{"compound": "NdOBr(001)/CaS(100) heterostructure", "method": "r2SCAN+rVV10 with HSE06 band edges", "remark": "4f levels left out", "valence band offset of NdOBr with respect to CaS [eV]": -2.16, "conduction band offset of NdOBr with respect to CaS [eV]": -0.0599}
{"compound": "Pd₇Se₂(001)/MgAl₂O₄(110) Schottky contact", "method": "r2SCAN+rVV10 with HSE06 band edges", "remark": "this method failed a lab check: a barrier's change between two metals on one substrate", "Schottky barrier to the conduction band [eV]": 3.71, "Schottky barrier to the valence band [eV]": 3.56}
{"compound": "NbB(010)/TaB(010), lattice match 2", "method": "r2SCAN+rVV10", "work of separation W_sep [J/m²]": 8.25, "shortest interatomic distance across the interface [angstrom]": 2.56, "contact potential difference (CPD) [eV]": -0.268}
{"compound": "P63/mmc Hf(10-10) on I4/mmm Sm2O2Te(101)", "method": "r2SCAN+rVV10 with HSE06 band edges", "remark": "this method failed a lab check: a barrier's change between two metals on one substrate; 4f levels left out", "Schottky barrier to the conduction band [eV]": 0.287, "Schottky barrier to the valence band [eV]": 1.74}
{"compound": "Ni(001) on Si-ended La2SiO5(010) (X1 oxyorthosilicate structure)", "method": "r2SCAN+rVV10 with HSE06 band edges", "Schottky barrier to the conduction band [eV]": 2.34}
{"compound": "Cu–Ge(111) interface", "method": "r2SCAN", "γ_int [J/m²]": 0.876}
{"compound": "Pm-3m LaMg(100) on I4/mmm Sr2TiO4(001)", "method": "r2SCAN+rVV10", "shortest interatomic distance across the interface [angstrom]": 2.30, "interface dipole barrier [eV]": 1.35}
{"compound": "P63/mmc Zr(10-10) on Pna21 CdP2(100)", "method": "r2SCAN+rVV10", "shortest interatomic distance across the interface [angstrom]": 2.48, "interface dipole barrier [eV]": 0.0165}
{"compound": "monolayer AlOCl stacked on monolayer SnS", "method": "HSE06 with r2SCAN's spin-orbit shift", "calculated energy gap of SnS [eV]": 2.13, "calculated energy gap of AlOCl [eV]": 7.51}
{"compound": "hexagonal CdS(101̄0)/TlInTe₂(110)", "method": "r2SCAN+rVV10", "work of separation W_sep [J/m²]": 0.298, "shortest interatomic distance across the interface [angstrom]": 2.94, "interface dipole barrier [eV]": 0.709}
{"compound": "Fm-3m Ag(100) on Cmcm Sr3Sn2O7(100)", "method": "r2SCAN+rVV10 with HSE06 band edges", "remark": "this method failed a lab check: a barrier's change between two metals on one substrate", "Schottky barrier to the conduction band [eV]": 1.10, "Schottky barrier to the valence band [eV]": 3.03}
{"compound": "MgNi2O3", "space_group": "Immm", "method": "r2SCAN+rVV10", "remark": "the crystal is unstable", "−ΔE for reaction with Mg(s) [eV per Mg atom]": 3.66}
{"compound": "La₂Si₂O₇(011)/MgS(100) heterostructure", "method": "r2SCAN+rVV10 with HSE06 band edges", "valence band offset of La₂Si₂O₇ with respect to MgS [eV]": -1.12, "conduction band offset of La₂Si₂O₇ with respect to MgS [eV]": 2.00}
{"compound": "tetragonal PbTiO₃(210)/Mg₂NF(001) heterostructure", "method": "r2SCAN+rVV10 with HSE06 band edges", "valence band offset of PbTiO₃ with respect to Mg₂NF [eV]": -0.709, "conduction band offset of PbTiO₃ with respect to Mg₂NF [eV]": -1.52}
{"compound": "ZnGa₂Te₄(100)/BaSnO₃(100)", "method": "r2SCAN+rVV10", "work of separation W_sep [J/m²]": 0.289, "shortest interatomic distance across the interface [angstrom]": 2.85, "interface dipole barrier [eV]": -0.554}
{"compound": "Cmcm NiB(010) on P21/c SrBiO3(010)", "method": "r2SCAN+rVV10", "remark": "this method failed a lab check: work of separation", "work of separation W_sep [J/m²]": 1.79}
{"compound": "ZnGeN₂(100)/CaMg₂N₂(0001) heterostructure", "method": "r2SCAN+rVV10 with HSE06 band edges", "valence band offset of ZnGeN₂ with respect to CaMg₂N₂ [eV]": -1.04, "conduction band offset of ZnGeN₂ with respect to CaMg₂N₂ [eV]": -1.08}
{"compound": "Si(100)/ZnSe₂(100) heterostructure", "method": "r2SCAN+rVV10 with HSE06 band edges", "valence band offset of Si with respect to ZnSe₂ [eV]": -0.345, "conduction band offset of Si with respect to ZnSe₂ [eV]": -0.882}
{"compound": "GaAs₁₋ₓSbₓ (x = 0.75)–Al₀.₄₃₇₅Ga₀.₅₆₂₅As₀.₄₃₇₅Sb₀.₅₆₂₅ heterointerface (substrate: GaSb(001))", "method": "HSE06 + spin-orbit coupling", "conduction band offset of Al₀.₄₃₇₅Ga₀.₅₆₂₅As₀.₄₃₇₅Sb₀.₅₆₂₅ with respect to GaAs₀.₂₅Sb₀.₇₅ [eV]": 0.291, "valence band offset of GaAs₀.₂₅Sb₀.₇₅ with respect to Al₀.₄₃₇₅Ga₀.₅₆₂₅As₀.₄₃₇₅Sb₀.₅₆₂₅ [eV]": 0.248, "calculated energy gap of GaAs₀.₂₅Sb₀.₇₅ [eV]": 0.325, "calculated energy gap of Al₀.₄₃₇₅Ga₀.₅₆₂₅As₀.₄₃₇₅Sb₀.₅₆₂₅ [eV]": 0.864}
{"compound": "tetragonal Ga₂GeSe", "space_group": "I4̄2d", "method": "r2SCAN+rVV10", "magnetic moment per atom [μ_B/atom]": 0.0}
{"compound": "InₓGa₁₋ₓAs (x = 0.125)–InₓAl₁₋ₓP (x = 0.625) heterointerface (substrate: In₀.₁₂₅Ga₀.₈₇₅As(001))", "method": "HSE06 + spin-orbit coupling", "conduction band offset of In₀.₆₂₅Al₀.₃₇₅P with respect to In₀.₁₂₅Ga₀.₈₇₅As [eV]": 0.550, "valence band offset of In₀.₁₂₅Ga₀.₈₇₅As with respect to In₀.₆₂₅Al₀.₃₇₅P [eV]": 0.648, "calculated energy gap of In₀.₁₂₅Ga₀.₈₇₅As [eV]": 1.05, "calculated energy gap of In₀.₆₂₅Al₀.₃₇₅P [eV]": 2.25}
{"compound": "BiGaO₃(001)/trigonal Si₃N₄(101̄0)", "method": "r2SCAN+rVV10", "work of separation W_sep [J/m²]": 2.43, "shortest interatomic distance across the interface [angstrom]": 1.62, "interface dipole barrier [eV]": -1.09}
{"compound": "Zn0.0625Cd0.9375Te/Cd0.6875Mg0.3125Te on CdTe(001)", "method": "HSE06 + spin-orbit coupling", "conduction band offset of Cd₀.₆₈₇₅Mg₀.₃₁₂₅Te with respect to Zn₀.₀₆₂₅Cd₀.₉₃₇₅Te [eV]": 0.256, "valence band offset of Zn₀.₀₆₂₅Cd₀.₉₃₇₅Te with respect to Cd₀.₆₈₇₅Mg₀.₃₁₂₅Te [eV]": 0.201, "calculated energy gap of Zn₀.₀₆₂₅Cd₀.₉₃₇₅Te [eV]": 1.27, "calculated energy gap of Cd₀.₆₈₇₅Mg₀.₃₁₂₅Te [eV]": 1.73}
{"compound": "NiAs(101̄0)/BaS(100)", "method": "r2SCAN+rVV10", "remark": "this method failed a lab check: work of separation", "work of separation W_sep [J/m²]": 0.503}
{"compound": "Na₂O(111)/Ca₃AsN(110) heterostructure", "method": "r2SCAN+rVV10 with HSE06 band edges", "valence band offset of Na₂O with respect to Ca₃AsN [eV]": -2.08, "conduction band offset of Na₂O with respect to Ca₃AsN [eV]": -0.122}
{"compound": "Ge(100)/Sr₃V₂O₈(0001)", "method": "r2SCAN+rVV10", "work of separation W_sep [J/m²]": 0.611, "shortest interatomic distance across the interface [angstrom]": 1.94, "interface dipole barrier [eV]": 3.06}
{"compound": "CdS0.625Se0.375/InP on InP(110)", "method": "HSE06 + spin-orbit coupling", "remark": "this method failed a lab check: barrier for electrons", "conduction band offset of InP with respect to CdS₀.₆₂₅Se₀.₃₇₅ [eV]": 0.228}
{"compound": "CoSi₂–Ge(111) interface", "method": "r2SCAN with HSE06 band edges", "Schottky barrier to the conduction band [eV]": 0.706, "Schottky barrier to the valence band [eV]": -0.0534}
{"compound": "Ta–AlGaAs₂(110) interface", "method": "r2SCAN", "γ_int [J/m²]": 0.605}
{"compound": "Cs₂PtC₂(112̄0)/ferroelectric orthorhombic ZrO₂(100) heterostructure, lattice match 2", "method": "r2SCAN+rVV10 with HSE06 band edges", "valence band offset of Cs₂PtC₂ with respect to ZrO₂ [eV]": 3.83, "conduction band offset of Cs₂PtC₂ with respect to ZrO₂ [eV]": -0.159}
{"compound": "RuO₂(110)/ML Sb₂Te₃", "method": "r2SCAN+rVV10", "remark": "the sheet didn't stay whole", "unrelaxed work of adhesion [J/m²]": 0.586, "interlayer distance [angstrom]": 2.02, "work function Φ of the contact [eV]": 5.49, "vacuum level (VL) shift due to the added sheet [eV]": -0.713}
{"compound": "CuAlSe₂(101)/Ho₂O₂Se(0001) heterostructure", "method": "r2SCAN+rVV10 with HSE06 band edges", "remark": "4f levels left out", "valence band offset of CuAlSe₂ with respect to Ho₂O₂Se [eV]": 0.155, "conduction band offset of CuAlSe₂ with respect to Ho₂O₂Se [eV]": -0.498}